Calculated properties

Task: estimate the DFT-r2SCAN result for a Ga atom (bonded to 4 O at 1.81 to 1.92 Å) in low-density a-InGaZnO4 model with ρ = 5.24 g·cm⁻³ (defect-free, melt-quenched sample 3) (remark: such values missed their lab check; a learned potential made the glass).
Answer: ⁷¹Ga quadrupolar coupling constant C_Q 25.9 MHz and ηQ 0.54